{"formula": "rhombohedral SiGe", "sg": "R3m, no. 160", "case": "neutral germanium vacancy (next to 1 Ge and 3 Si), +0.5% biaxial strain in the (0001) plane (cubic {111}), 32-atom supercell, Si-rich conditions", "xc": "MACE-MPA-0 (machine-learned potential)", "defect formation energy [eV]": 2.42}
{"formula": "rhombohedral InBP2", "sg": "R3m, no. 160", "case": "neutral boron vacancy, pure-element reservoirs, 28-atom supercell", "xc": "DFT (LDA)", "remark": "doubtful: it includes the strain energy of another functional's geometry", "defect formation energy [eV]": -0.97}
{"formula": "monoclinic YSc5N6", "sg": "P2/m, no. 10", "case": "neutral nitrogen vacancy (site 3 of 4), pure-element reservoirs, 24-atom supercell", "xc": "PET-MAD-S 1.6 (machine-learned potential)", "defect formation energy [eV]": 4.39}
{"formula": "InAlPSb", "sg": "Pmm2", "case": "neutral P-on-Al antisite, 32-atom cell, from the pure elements", "xc": "DFT-PBE", "remark": "doubtful", "defect formation energy [eV]": 1.87}
{"formula": "W2S3Se", "sg": "P3m1", "case": "neutral S vacancy (site 2 of 3), 24-atom cell, from the pure elements", "xc": "DFT-PBE", "remark": "doubtful: it includes the strain energy of another functional's geometry", "defect formation energy [eV]": 3.12}
{"formula": "orthorhombic SiGe7", "sg": "Cmm2, no. 35", "case": "neutral silicon on the germanium site (site 2 of 4), 32-atom supercell at -1% equibiaxial strain parallel to (110), Si-rich growth conditions", "xc": "PET-MAD-S 1.6+D3(BJ) (machine-learned potential)", "defect formation energy [eV]": 0.01}
{"formula": "GeSiN2O", "sg": "Cc", "case": "neutral Ge-on-Si antisite, 30-atom cell, from the pure elements", "xc": "DFT (r2SCAN)", "remark": "doubtful: it includes the strain energy of another functional's geometry", "defect formation energy [eV]": 3.07}
{"formula": "Zr5CuSn3", "sg": "P63/mcm", "case": "neutral Sn vacancy, 36-atom cell, from the pure elements", "xc": "DFT (r2SCAN)", "defect formation energy [eV]": 4.05}
{"formula": "AlBN2", "sg": "P-4m2", "case": "neutral Al vacancy, under -1.2% of biaxial strain in the (001) plane, 64-atom cell, from the pure elements", "xc": "MACE-MPA-0+D3(BJ) (machine-learned potential)", "defect formation energy [eV]": 4.35}
{"formula": "orthorhombic aluminum phosphide", "sg": "Imm2, no. 44", "case": "neutral aluminum vacancy, 32-atom supercell at -1% equibiaxial strain parallel to (110), Al-rich growth conditions", "xc": "PBEsol+D3(BJ)", "remark": "doubtful: it includes the strain energy of another functional's geometry", "defect formation energy [eV]": 5.30}
{"formula": "rhombohedral WMoS4", "sg": "R3m, no. 160", "case": "neutral sulfur vacancy (site 2 of 4), pure-element reservoirs, 24-atom supercell", "xc": "PET-OMat-S+D3(BJ) (machine-learned potential)", "defect formation energy [eV]": 3.41}
{"formula": "orthorhombic TaNbN2", "sg": "Pmma, no. 51", "case": "neutral interstitial nitrogen, pure-element reservoirs, 32-atom supercell", "xc": "DFT-PBE", "defect formation energy [eV]": 4.19}
{"formula": "2H-MoSSe", "sg": "P63mc", "case": "neutral Se vacancy, 24-atom cell, from the pure elements", "xc": "DFT (LDA)", "defect formation energy [eV]": 2.87}
{"formula": "orthorhombic W2MoSi6", "sg": "Fmmm, no. 69", "case": "neutral silicon vacancy (next to 1 Mo, 5 Si and 4 W), pure-element reservoirs, 27-atom supercell", "xc": "MACE-MPA-0 (machine-learned potential)", "defect formation energy [eV]": 1.97}
{"formula": "K2TaNbO6", "sg": "Fm-3m", "case": "neutral K vacancy, 40-atom cell, from the pure elements", "xc": "DFT-PBEsol", "defect formation energy [eV]": 4.43}
{"formula": "monoclinic nickel phosphorus trisulfide", "sg": "C2/m, no. 12", "case": "neutral nickel on the sulfur site (site 2 of 2), pure-element reservoirs, 30-atom supercell", "xc": "vdW-DF", "remark": "doubtful: it includes the strain energy of another functional's geometry", "defect formation energy [eV]": 1.35}
{"formula": "hexagonal mercury", "sg": "P6/mmm, no. 191", "case": "neutral vacancy (11-fold site), pure-element reservoirs, 27-atom supercell", "xc": "MACE-MPA-0 (machine-learned potential)", "defect formation energy [eV]": 0.02}
{"formula": "tetragonal Zr2GeSiO8", "sg": "I-4, no. 82", "case": "neutral oxygen vacancy (next to 1 Ge), pure-element reservoirs, 24-atom supercell", "xc": "SCAN", "remark": "doubtful: it includes the strain energy of another functional's geometry", "defect formation energy [eV]": 4.33}
{"formula": "Ge3Si5", "sg": "P3m1", "case": "neutral Ge vacancy (site 1 of 3), 32-atom cell, Si-rich", "xc": "MACE-MPA-0 (machine-learned potential)", "defect formation energy [eV]": 2.17}
{"formula": "alpha-cristobalite SiO2", "sg": "P41212", "case": "neutral Cu interstitial, 24-atom cell, O-rich", "xc": "SevenNet-l3i5 (machine-learned potential)", "defect formation energy [eV]": 3.61}
{"formula": "Ga2SeS", "sg": "P-3m1", "case": "neutral Ga vacancy (next to 1 Ga and 3 Se), 32-atom cell, from the pure elements", "xc": "PBE+D4", "remark": "doubtful: it includes the strain energy of another functional's geometry", "defect formation energy [eV]": 2.92}
{"formula": "cubic YHfFe4", "sg": "F-43m, no. 216", "case": "neutral iron vacancy, pure-element reservoirs, 24-atom supercell", "xc": "MACE-MPA-0 (machine-learned potential)", "defect formation energy [eV]": 2.03}
{"formula": "W2MoCrN4", "sg": "Cm", "case": "neutral N vacancy (next to 3 Cr and 3 W), 24-atom cell, from the pure elements", "xc": "SevenNet-l3i5 (machine-learned potential)", "defect formation energy [eV]": 1.39}
{"formula": "trigonal GeSi2C2Sn", "sg": "P3m1, no. 156", "case": "neutral copper in an interstitial position, pure-element reservoirs, 24-atom supercell", "xc": "PET-MAD-S 1.6 (machine-learned potential)", "defect formation energy [eV]": 2.73}
{"formula": "orthorhombic Cs2PbO3", "sg": "Cmcm, no. 63", "case": "neutral oxygen vacancy (3-fold site), pure-element reservoirs, 36-atom supercell", "xc": "DFT-PBEsol", "defect formation energy [eV]": 1.23}
{"formula": "tetragonal CdAlInTe4", "sg": "I-4, no. 82", "case": "neutral aluminum on the indium site, pure-element reservoirs, 35-atom supercell", "xc": "MACE-MPA-0+D3(BJ) (machine-learned potential)", "defect formation energy [eV]": -0.16}
{"formula": "trigonal InAlSb2", "sg": "P3m1, no. 156", "case": "neutral indium vacancy (site 1 of 3), pure-element reservoirs, 36-atom supercell", "xc": "MACE-MPA-0 (machine-learned potential)", "defect formation energy [eV]": 1.23}
{"formula": "HfZrSnSe6", "case": "neutral hafnium vacancy in a sheet, pure-element reservoirs, 36-atom supercell", "xc": "DFT-PBE", "remark": "doubtful: it includes the strain energy of another functional's geometry", "defect formation energy [eV]": 7.04}
{"formula": "InGa4As5", "sg": "Cm", "case": "neutral As vacancy (site 2 of 5), 30-atom cell, from the pure elements", "xc": "PBE+rVV10L", "remark": "doubtful: it includes the strain energy of another functional's geometry", "defect formation energy [eV]": 3.06}
{"formula": "rhombohedral Ca2NI", "sg": "R-3m, no. 166", "case": "neutral calcium vacancy, pure-element reservoirs, 28-atom supercell", "xc": "DFT (LDA)", "remark": "doubtful: it includes the strain energy of another functional's geometry", "defect formation energy [eV]": 5.71}
{"formula": "orthorhombic Hf3Zr2N5", "sg": "Immm, no. 71", "case": "neutral hafnium vacancy (site 1 of 2), pure-element reservoirs, 30-atom supercell", "xc": "MACE-MPA-0 (machine-learned potential)", "defect formation energy [eV]": 2.31}
{"formula": "orthorhombic Ta2WMoS8", "sg": "Pmm2, no. 25", "case": "neutral sulfur vacancy (site 2 of 4), pure-element reservoirs, 24-atom supercell", "xc": "PBE+D3(BJ)", "defect formation energy [eV]": 3.13}